Computed values

uncovered (100) face of copper, surface Cu atom (bonded to H and 8 Cu, and to Cl of the adsorbate; 0.1 Å above the adsorbate-free surface's top heavy atom) beside reacted HCl (split into Cl (on Cu) and H (on Cu)), θ = 0.99 nm⁻² by PBEsol ΔSCF on r²SCAN+rVV10 geometries (remark: other products may be lower) → Cu 2p3/2 BE (vs. EF, one-point calibration to experiment) 932.69 eV, Cu 2p3/2 chemical shift referenced to the substrate's own Cu 2p3/2 line -0.12 eV